gas-phase dissociative electron attachment e⁻ + GaMe(OEt) → Ga(OEt) + CH3⁻ / ωB97M-V//ωB97X-D3(BJ) (remark: not checked against measurements) / Eth (thermochemical, 0 K): 0.80 eV
gas-phase dissociative electron attachment e⁻ + ZnCl(hmds) → Zn(hmds)⁻ + Cl, hmds: bis(trimethylsilyl)amido / B2GP-PLYP-D3(BJ)//ωB97X-D3(BJ) (remark: not checked against measurements) / Eth (thermochemical, 0 K): 2.82 eV
gas-phase ion-pair formation e⁻ + MgCpBr → MgCp⁺ + Br⁻ + e⁻ / ωB97M-V//ωB97X-D3(BJ) (remark: not checked against measurements) / Eth (thermochemical, 0 K): 7.51 eV
gas-phase dissociative ionization e⁻ + Nb(NtBu)(OH) → Nb(NtBu)⁺ + OH + 2 e⁻ / B2GP-PLYP-D3(BJ)//ωB97X-D3(BJ) (remark: not checked against measurements; a ground state's spin is unsure) / Eth (thermochemical, 0 K): 11.28 eV